First-principles data

Crystal	Space group	Functional	Result
Ag2HfTiO5	P-1	DFT (r2SCAN)	formation energy -2.36 eV per atom
Ni3IrO5	C2/m	r2SCAN+U	largest atomic moment 1.68 μB; magnetisation 0.00 T; lead of parallel spins over the best other order -70 meV per magnetic atom
In2SiO3	C2/m	DFT (r2SCAN)	calculated least direct gap 0.11 eV
Na15Nd12Bi7O36	P1	r2SCAN+rVV10	volume 15.7 Å³ per atom